Al(acac)I2 on the Al/Ir-terminated IrAl(110) surface, acac: acetylacetonate
functional: detailed balance with unit sticking on r2SCAN+rVV10//rev-vdW-DF2
remark: the same calculation in rev-vdW-DF2 missed its lab check on binding energies; some starts fell apart, so it may be short-lived
log₁₀ of the desorption rate coefficient in s⁻¹ at 200 °C: -9.6
log₁₀ of the desorption rate coefficient in s⁻¹ at 300 °C: -4.4
log₁₀ of the desorption rate coefficient in s⁻¹ at 400 °C: -0.7

transfer of one hydrogen atom from adsorbed Mo(NH$_2$)Br$_3$ to the Mo/N-terminated β-Mo$_2$N(001) surface to leave adsorbed Mo(NH)Br$_3$
functional: harmonic transition-state theory on RPBE//rev-vdW-DF2
remark: the program warned about an electronic state
log10 of the site-normalized backward rate constant in s⁻¹ at unit coverages, 300 °C: 1.8

dissociation of adsorbed AlHCl$_2$ into adsorbed AlHCl and Cl on Mo(110)
functional: r2SCAN+rVV10//rev-vdW-DF2
remark: the same calculation in rev-vdW-DF2 missed its lab check; no saddle was found on the path
barrier along the proposed path, relative to the adsorbed reactant: 0.00 eV
peak energy of the proposed reaction pathway with respect to the gaseous reactant: -2.93 eV

AlCl₃ adsorbed on fluorinated monoclinic ZrO₂(001) with 7.5 bridging F per nm², molecular adsorbate, areal density 0.93 nm⁻²
functional: HSE06-D3//r2SCAN+rVV10
remark: not checked against measurements
adsorption energy referenced to half a gas-phase Al$_2$Cl$_6$ molecule: -1.73 eV